Cu3TiTe2Se2 (space group #35) was studied in r2SCAN, where its Cu 3d partial density of states at the Fermi level per eV per Cu atom equals 0.57, its Ti 3d partial density of states at the Fermi level per eV per Ti atom equals 0.72, its Te 5s partial density of states at the Fermi level per eV per Te atom equals 0.004, its Te 5p partial density of states at the Fermi level per eV per Te atom equals 0.97 and its Se 4p partial density of states at the Fermi level per eV per Se atom equals 0.56.

La2ScMg (space group P4/mmm) was studied in r2SCAN, where its La 5d partial density of states at the Fermi level per eV per La atom equals 1.23, its La 4f partial density of states at the Fermi level per eV per La atom equals 0.15 and its Sc 3d partial density of states at the Fermi level per eV per Sc atom equals 1.25.

Within r2SCAN, Nb6FeSn2 (space group P-62m) is found to have a Nb 4d partial density of states at the Fermi level per eV per Nb atom of 0.75, a Fe 3d partial density of states at the Fermi level per eV per Fe atom of 0.72, a Sn 5s partial density of states at the Fermi level per eV per Sn atom of 0.008 and a Sn 5p partial density of states at the Fermi level per eV per Sn atom of 0.068.

Within r²SCAN+rVV10, Gd2SbI2 (space group #164) is found to have a Gd 5d partial density of states at the Fermi level per eV per Gd atom of 0.65, a Gd 4f partial density of states at the Fermi level per eV per Gd atom of 0.11, a Sb 5s partial density of states at the Fermi level per eV per Sb atom of 0.001, a Sb 5p partial density of states at the Fermi level per eV per Sb atom of 0.056 and an I 5p partial density of states at the Fermi level per eV per I atom of 0.047.

Sr10Nb5O14N5 (space group #12) was studied in r2SCAN, where its Sr 4d partial density of states at the Fermi level per eV per Sr atom equals 0.015, its Nb 4d partial density of states at the Fermi level per eV per Nb atom equals 0.29, its O 2p partial density of states at the Fermi level per eV per O atom equals 0.008 and its N 2p partial density of states at the Fermi level per eV per N atom equals 0.038.

La3Co (space group Pnma) was studied in r2SCAN, where its La 5d partial density of states at the Fermi level per eV per La atom equals 0.82, its La 4f partial density of states at the Fermi level per eV per La atom equals 0.085 and its Co 3d partial density of states at the Fermi level per eV per Co atom equals 0.49.

Zr3TaC4 (space group #65) was studied in r2SCAN, where its Zr 4d partial density of states at the Fermi level per eV per Zr atom equals 0.20, its Ta 5d partial density of states at the Fermi level per eV per Ta atom equals 0.27 and its C 2p partial density of states at the Fermi level per eV per C atom equals 0.15.

Ni7SbAs2 (space group #139) was studied in r2SCAN, where its Ni 3d partial density of states at the Fermi level per eV per Ni atom equals 0.71, its Sb 5s partial density of states at the Fermi level per eV per Sb atom equals 0.073, its Sb 5p partial density of states at the Fermi level per eV per Sb atom equals 0.33, its As 4s partial density of states at the Fermi level per eV per As atom equals 0.031 and its As 4p partial density of states at the Fermi level per eV per As atom equals 0.38.

CaPd2P2 (space group P4/mmm) was studied in r2SCAN, where its Ca 3d partial density of states at the Fermi level per eV per Ca atom equals 0.19, its Pd 4d partial density of states at the Fermi level per eV per Pd atom equals 0.26 and its P 3p partial density of states at the Fermi level per eV per P atom equals 0.26.

Pt2AuZn4 (space group #65) was studied in r2SCAN, where its Pt 5d partial density of states at the Fermi level per eV per Pt atom equals 0.20, its Au 5d partial density of states at the Fermi level per eV per Au atom equals 0.033 and its Zn 3d partial density of states at the Fermi level per eV per Zn atom equals 0.006.

Sr3InO (space group #15) was studied in r²SCAN+rVV10, where its Sr 4d partial density of states at the Fermi level per eV per Sr atom equals 0.24, its In 5s partial density of states at the Fermi level per eV per In atom equals 0.017, its In 5p partial density of states at the Fermi level per eV per In atom equals 0.85 and its O 2p partial density of states at the Fermi level per eV per O atom equals 0.019.

Hf4AgSi4 (space group C2/m) was studied in r2SCAN, where its Hf 5d partial density of states at the Fermi level per eV per Hf atom equals 0.56, its Ag 4d partial density of states at the Fermi level per eV per Ag atom equals 0.083 and its Si 3p partial density of states at the Fermi level per eV per Si atom equals 0.093.

Sr2CuZn6Al (space group #166) was studied in r2SCAN, where its Sr 4d partial density of states at the Fermi level per eV per Sr atom equals 0.82, its Cu 3d partial density of states at the Fermi level per eV per Cu atom equals 0.077, its Zn 3d partial density of states at the Fermi level per eV per Zn atom equals 0.010 and its Al 3p partial density of states at the Fermi level per eV per Al atom equals 0.54.

CaSn (space group #139) was studied in r2SCAN, where its Ca 3d partial density of states at the Fermi level per eV per Ca atom equals 0.22, its Sn 5s partial density of states at the Fermi level per eV per Sn atom equals 0.042 and its Sn 5p partial density of states at the Fermi level per eV per Sn atom equals 0.39.

Within r2SCAN, La2Sc2Sn2O (space group I4/mmm) is found to have a La 5d partial density of states at the Fermi level per eV per La atom of 0.36, a La 4f partial density of states at the Fermi level per eV per La atom of 0.063, a Sc 3d partial density of states at the Fermi level per eV per Sc atom of 0.50, a Sn 5s partial density of states at the Fermi level per eV per Sn atom of 0.004, a Sn 5p partial density of states at the Fermi level per eV per Sn atom of 0.14 and an O 2p partial density of states at the Fermi level per eV per O atom of 0.032.

Within r²SCAN+rVV10, RuIrTe6 (space group P-1) is found to have a Ru 4d partial density of states at the Fermi level per eV per Ru atom of 0.59, an Ir 5d partial density of states at the Fermi level per eV per Ir atom of 0.27, a Te 5s partial density of states at the Fermi level per eV per Te atom of 0.025 and a Te 5p partial density of states at the Fermi level per eV per Te atom of 0.40.

Within r2SCAN, CoCu2Al3 (space group #123) is found to have a Co 3d partial density of states at the Fermi level per eV per Co atom of 0.21, a Cu 3d partial density of states at the Fermi level per eV per Cu atom of 0.044 and an Al 3p partial density of states at the Fermi level per eV per Al atom of 0.15.

Rh2Sb (space group Fm-3m) was studied in r2SCAN, where its Rh 4d partial density of states at the Fermi level per eV per Rh atom equals 0.46, its Sb 5s partial density of states at the Fermi level per eV per Sb atom equals 0.036 and its Sb 5p partial density of states at the Fermi level per eV per Sb atom equals 0.16.

Within r2SCAN, BaAgZn2 (space group R3m) is found to have a Ba 5d partial density of states at the Fermi level per eV per Ba atom of 0.88, an Ag 4d partial density of states at the Fermi level per eV per Ag atom of 0.043 and a Zn 3d partial density of states at the Fermi level per eV per Zn atom of 0.006.

Within r2SCAN, NbRuRhPd (space group #47) is found to have a Nb 4d partial density of states at the Fermi level per eV per Nb atom of 0.31, a Ru 4d partial density of states at the Fermi level per eV per Ru atom of 0.96, a Rh 4d partial density of states at the Fermi level per eV per Rh atom of 0.79 and a Pd 4d partial density of states at the Fermi level per eV per Pd atom of 0.37.

MnPt8Zn2 (space group #12) was studied in r2SCAN, where its Mn 3d partial density of states at the Fermi level per eV per Mn atom equals 0.19, its Pt 5d partial density of states at the Fermi level per eV per Pt atom equals 0.72 and its Zn 3d partial density of states at the Fermi level per eV per Zn atom equals 0.010.

Zr4SiTe2 (space group #140) was studied in r2SCAN, where its Zr 4d partial density of states at the Fermi level per eV per Zr atom equals 0.92, its Si 3p partial density of states at the Fermi level per eV per Si atom equals 0.027, its Te 5s partial density of states at the Fermi level per eV per Te atom equals 0.003 and its Te 5p partial density of states at the Fermi level per eV per Te atom equals 0.10.

Within r2SCAN, FePd5Au6 (space group Immm) is found to have a Fe 3d partial density of states at the Fermi level per eV per Fe atom of 1.46, a Pd 4d partial density of states at the Fermi level per eV per Pd atom of 0.41 and an Au 5d partial density of states at the Fermi level per eV per Au atom of 0.14.

Mg2Pd4In3 (space group #164) was studied in r2SCAN, where its Pd 4d partial density of states at the Fermi level per eV per Pd atom equals 0.22, its In 5s partial density of states at the Fermi level per eV per In atom equals 0.081 and its In 5p partial density of states at the Fermi level per eV per In atom equals 0.44.